{"compound": "freestanding HfO₂ membrane with (001) faces and 2 cation layers, derived from the polar oIII polymorph (Pca2_1)", "system": "bulk polarization along c, 1×2 supercell, transfer of 1 O²⁻ per 52 Å² cell to the positive termination from the negative one, polarity assigned as cleaved", "method": "PBEsol on r2SCAN+rVV10 geometries", "remark": "not checked against measurements; the film left that phase as it relaxed, and what it became depends on the search; rough, as the bare film leaves this phase", "reaction energy per pair of charges placed on the surfaces, relative to the clean slab (negative if favourable) [eV]": -0.281}
{"compound": "freestanding ZrO₂ membrane with (011) faces and 8 cation layers, derived from the polar oIII polymorph (Pca2_1)", "system": "1 adsorbed H₂O per face in a 38 Å² cell, negative face given 1 H⁺ taken from the positive face, polar direction c", "method": "LDA on r2SCAN+rVV10 geometries", "remark": "not checked against measurements; rough, as the bare film leaves this phase", "cumulative H₂O adsorption energy per cell on the initially bare film (negative if energetically favoured) [eV]": -3.006}